Computed values

Fr2KLaCl6 [Fm-3m] by r²SCAN+rVV10 -> electron occupation of the 3p subshell per potassium atom 6.0, normalized first moment of the occupied K 3p projected density of states about the VBM -10.41 eV, electron occupation of the 5d subshell per lanthanum atom 1.6, electron occupation of the 4f subshell per lanthanum atom 0.2, normalized first moment of the occupied La 4f projected density of states about the VBM -0.42 eV, electron occupation of the 3p subshell per chlorine atom 5.6